Computed values

AlAs₃In₅N₃ (P3m1, no. 156) / r²SCAN / cell length a: 3.812 Å / cell length c: 19.58 Å / mass density: 5.848 g/cc / average nearest-neighbor distance: 2.277 Å
C₈H₈N₂O₂ (C2/c, no. 15), at a pressure of 4.5 GPa / HSE06+D3(BJ) / lowest ω_opt(Γ) (< 0 if imaginary): 97.17 1/cm